Computed values

Task: estimate the transition-state theory on r2SCAN+rVV10 result for the reaction Si-H* + TiBr4 → Si-Br* + TiHBr3 on Si(100)-(2×1) with two H per dimer, one on each dimer atom (1.18 nm² supercell, gas pressure 10 Pa) (remark: this method missed its lab check on sticking probabilities).
Answer: Arrhenius activation energy at 250 °C, relative to the adsorbed state 1.02 eV, log10 of the pre-exponential factor for the reaction from the adsorbed state in s⁻¹ at 250 °C 12.1, log k (base 10, k in s⁻¹) for the surface reaction from the adsorbed state at 250 °C 2.2, log10(k_rev/s⁻¹) at 250 °C 11.1 and base-10 logarithm of the reactive sticking coefficient, 250 °C -11.8

Task: estimate the PBEsol (partly with r2SCAN force constants) + T-matrix and Boltzmann transport result for the point defect Mg_Si in beta-trisilicon tetranitride (P63/m, #176) (charge state -2, free-carrier scattering neglected, defect concentration 1 × 10²⁰ cm⁻³, directionally averaged) (remark: the same calculation in r2SCAN missed its lab check on dopants that give free carriers; the defect's scattering is probably a little low; this method makes the pure crystal's conductivity far too high; a defect's relative effect may be much too large).
Answer: relative decrease in lattice thermal conductivity κL at 300 K 47 %

Q: What does LAK ΔSCF on r2SCAN geometries give for a Zn atom (neighbours O at 1.89, 1.97 and 1.99 Å; H at 1.66 Å; nearest metal Zn at 2.84 Å; 1.66 Å from the defect) at an O vacancy holding one H (charge +1; as H on metal; the missing O was bonded to 2 In and 2 Zn; nearest metals Zn at 1.8 Å, Zn at 1.8 Å, In at 2.6 Å, In at 2.7 Å and Ga at 2.8 Å) in a-InGaZnO4 (cooling rate 270 K/ps) (remark: not checked against measurements; a learned potential made the glass; without the cell's charged background, about 0.2 eV higher per unit of positive charge)?
A: The Zn 2p chemical shift in binding energy, referenced to the average of all Zn sites in the defect-free film is -0.22 eV.

Q: What does r2SCAN+rVV10 give for a 4-atom Mn cluster on Ru(0001) (unreacted with the surface) (remark: this method missed its lab check)?
A: The energy of the heaped or upright form less the flat-lying form is 1.88 eV.

Task: estimate the PBEsol on r2SCAN+rVV10 geometries result for a free-standing (100) film of 6 cation layers cut from polar orthorhombic (Pca21) ZrO2 (polar axis c, 1×2 cell, bare, doped with 1 Ge for Zr per 51 Å² cell, dopants in the outermost cation layer) (remark: not checked against measurements).
Answer: Ge solution energy with rutile GeO2 as reactant and monoclinic ZrO2 as product -0.382 eV per Ge and dopant-induced shift in the vacuum-level step ΔE_vac (dopant side minus far side) -0.02 eV

Task: estimate the PW6B95-D3(BJ)//ωB97X-D3(BJ) result for the complex between the products IrF5I and HF of the gas-phase IrF6 + HI protolysis (quartet spin state) (remark: not checked against measurements; strong spin-orbit coupling is left out).
Answer: relative enthalpy at 298 K (vs. separated reactants) -114.0 kJ/mol

Q: What does r2SCAN+rVV10 give for the rearranged hydroxylated hexagonal La2O3(0001) surface with OH groups, after substitution of Cl for 7.5 OH per nm² (surface unit cell of 1.20 nm²) (remark: a rebuilt layer, which a real surface needn't reach)?
A: The Ev of the slab's upper half relative to E_vac is -7.56 eV and the conduction band edge of the slab's upper half on the absolute (vacuum) scale is -3.70 eV.

Q: What does scalar-relativistic Hartree-Fock give for an isolated pair of neutral Xe and Ba atoms (lowest electronic state found, relative to the separate atoms) (remark: not checked against measurements)?
A: The potential energy of interaction with the atoms 0.8 Å apart is 839.8 eV, the potential energy of interaction with the atoms 0.9 Å apart is 549.6 eV, the potential energy of interaction with the atoms 1 Å apart is 370.2 eV, the potential energy of interaction with the atoms 1.1 Å apart is 258.6 eV, the potential energy of interaction with the atoms 1.2 Å apart is 186.0 eV and the potential energy of interaction with the atoms 1.3 Å apart is 136.3 eV.

Q: What does DD-PBE0 on r2SCAN geometries give for an extra La atom in fluorosilicate glass (SiOF) with 7% F (mean over cells' lowest sites) (remark: not checked against measurements; the glass is a bond-switching model)?
A: The charge-state transition level (3+/+) referenced to the VBM is 5.34 eV and the charge-state transition level (+/0) referenced to the VBM is 8.09 eV.

Task: estimate the r2SCAN+rVV10 result for vacancy-compensated Y-doped Pca2₁ Hf0.5Zr0.5O2, Y on 6.25% of cation sites and vacancies on 1.56% of O sites (-2% biaxially strained (001) film, disorder represented by a single Hf15Zr15Y2O63 SQS, concerted polarization flip via Pbcm as the oxygens pass between cations from one side of their plane to the other) (remark: this method missed its lab check; real films switch at far lower fields).
Answer: Ec (intrinsic, max. path slope, forward) 17.3 MV/cm and homogeneous-switching coercive field from the path's steepest slope, backward 15.8 MV/cm

Task: estimate the RPBE on rescaled r2SCAN geometries result for a free-standing 0.75 nm thick (101) film of tetragonal copper dialuminide (I4/mcm, #140) (atomic layers: 12, termination: Al on Cu (both faces), unrelaxed first interlayer spacing: 0.34 Å, temperature: 300 K, current direction: [1-1-1]) (remark: not checked against measurements).
Answer: ballistic-limit G/W (chemical potential shift Δμ = -0.2 eV) 6.50 G₀/nm, ballistic-limit G/W (chemical potential shift Δμ = -0.1 eV) 6.05 G₀/nm, ballistic-limit G/W (chemical potential shift Δμ = +0.1 eV) 6.97 G₀/nm and ballistic-limit G/W (chemical potential shift Δμ = +0.2 eV) 7.72 G₀/nm

Q: What does optB88-vdW//rev-vdW-DF2 give for RhCp(CO)2 adsorbed on Rh(111) precovered with 5.1 H per nm² (1.57 nm² cell) (remark: the same calculation in rev-vdW-DF2 missed its lab check on clean surfaces)?
A: The adsorption energy E_ads (negative = bound) is -3.13 eV.